Simulation summary

crystal	space group	case	functional	result
YRuZn2	I4/mmm	neutral Y-on-Zn antisite defect, 32 atoms per supercell	optPBE-vdW	density of states within about 0.4 eV of the Fermi energy 0.410 states/eV per atom
Co2AgAl2	R3m	substitutional Ga on the Al site (next to 3 Ag, 6 Al and 3 Co), site fraction 1/14	GGA-PBEsol	density of states within about 0.4 eV of the Fermi energy 0.856 states/eV per atom; spin polarization P close to the Fermi level -38.17 %; net μ_spin per cell 10.84 μB; largest single-site spin moment (m_max) 1.109 μB